low-density amorphous structure of InGaZnO₄ at 5.24 grams per cubic centimetre, O atom (bonded to 3 In at 2.04 to 2.15 Å), non-defective cell, melt-quench realization 8; HSE06 on r2SCAN geometries (remark: such values missed their lab check; a learned potential made the glass); electric quadrupole coupling constant C_Q of the O-17 nucleus 5.48 MHz
amorphous Ga-Zn oxide (Ga:Zn = 1:1), O atom (bonded to 2 Ga and 2 Zn; 2.53 Å from the defect) at an O vacancy holding two H (charge 0; as two H on metals; the missing O was bonded to 2 Ga and 2 Zn; nearest metals Ga at 1.9 Å, Zn at 2.3 Å, Zn at 2.7 Å, Zn at 3.0 Å and Ga at 3.0 Å); LAK on r2SCAN geometries (remark: such values missed their lab check; a learned potential made the glass); electric quadrupole coupling constant C_Q of the O-17 nucleus -3.37 MHz
amorphous In-Ga mixed oxide with a molar In-to-Ga ratio of 3:1, O atom (bonded to 4 In at 2.13 to 2.19 Å), non-defective cell, melt-quench realization 3; r2SCAN with semicore states (remark: such values missed their lab check; a learned potential made the glass); electric quadrupole coupling constant C_Q of the O-17 nucleus -1.43 MHz
amorphous In-Ga-Zn oxide (In:Ga:Zn = 2:1:3), O atom (bonded to 3 In and 1 Zn at 2.09 to 2.26 Å), defect-free, quenched sample 2; r2SCAN with semicore states (remark: such values missed their lab check; a learned potential made the glass); electric quadrupole coupling constant C_Q of the O-17 nucleus 3.58 MHz
non-crystalline In–Ga–Zn oxide with [In]:[Ga]:[Zn] = 1:1:2, O atom (bonded to 2 Ga and 1 Zn; 3.57 Å from the defect) at an O vacancy (charge 0; the missing O was bonded to 1 In and 2 Ga; nearest metals Ga at 1.5 Å, Ga at 1.6 Å, In at 2.3 Å, Zn at 3.1 Å and Ga at 3.4 Å); r²SCAN (remark: such values missed their lab check; a learned potential made the glass); electric quadrupole coupling constant C_Q of the O-17 nucleus 4.65 MHz; asymmetry parameter of the nuclear quadrupole interaction 0.06
am-Ga₂O₃, O atom (bonded to 3 Ga at 1.83 to 2.22 Å), non-defective cell, melt-quench realization 4; LAK on r2SCAN geometries (remark: such values missed their lab check; a learned potential made the glass); electric quadrupole coupling constant C_Q of the O-17 nucleus 5.32 MHz
amorphous In-Zn mixed oxide with a molar In-to-Zn ratio of 1:1, O atom (bonded to 2 In and 2 Zn; 3.08 Å from the defect) at an O vacancy holding two H (charge +2; as one H on metal and a hydroxyl; the missing O was bonded to 2 In and 1 Zn; nearest metals Zn at 1.9 Å, In at 2.0 Å, In at 2.3 Å, In at 3.2 Å and In at 3.4 Å); LAK on r2SCAN geometries (remark: such values missed their lab check; a learned potential made the glass); electric quadrupole coupling constant C_Q of the O-17 nucleus -2.81 MHz
non-crystalline In–Ga–Zn oxide with [In]:[Ga]:[Zn] = 1:4:1, O atom (bonded to 1 In and 2 Ga; 3.24 Å from the defect) at an O vacancy (charge 0; the missing O was bonded to 1 In and 2 Ga; nearest metals Ga at 1.3 Å, Ga at 1.7 Å, In at 2.5 Å, Ga at 3.1 Å and Ga at 3.4 Å); LAK on r2SCAN geometries (remark: such values missed their lab check; a learned potential made the glass); electric quadrupole coupling constant C_Q of the O-17 nucleus 4.44 MHz
non-crystalline In–Ga–Zn oxide with [In]:[Ga]:[Zn] = 4:2:3, O atom (bonded to 2 In and 2 Ga at 1.87 to 2.47 Å), non-defective cell, melt-quench realization 3; LAK on r2SCAN geometries (remark: such values missed their lab check; a learned potential made the glass); electric quadrupole coupling constant C_Q of the O-17 nucleus -2.53 MHz
amorphous In-Zn oxide (In:Zn = 1:3), O atom (bonded to 1 In and 3 Zn at 1.95 to 2.22 Å), defect-free, quenched sample 1; LAK on r2SCAN geometries (remark: such values missed their lab check; a learned potential made the glass); electric quadrupole coupling constant C_Q of the O-17 nucleus 1.78 MHz